Simulation summary

BaScLiTe₃ (P2₁/m, No. 11) / WC / calculated band gap: 0.62 eV